Calculated properties

crystal	symmetry	case	method	result
orthorhombic sodium silver phosphide (Na2AgP)	Cmcm	-	r2SCAN+rVV10	density 3.64 g/cm3; energy relative to competing phases -48 meV/atom; energy of cohesion 2.66 eV atom⁻¹
tetragonal PbMg3Ga8Sn4N16	I-4m2	non-spin-polarized	r2SCANh	density 6.17 g/cm3
hexagonal Zr-Ir compound Zr5Ir3	P6_122	-	r²SCAN	density 10.97 g/cm3; energy relative to competing phases -8 meV/atom; energy of cohesion 7.05 eV atom⁻¹; electronic DOS g(EF) 0.73 per eV per atom
rhombohedral ZnIn4P4S	R3m	-	r2SCAN+rVV10	density 4.63 g/cm3; energy relative to competing phases 38 meV/atom; energy of cohesion 3.39 eV atom⁻¹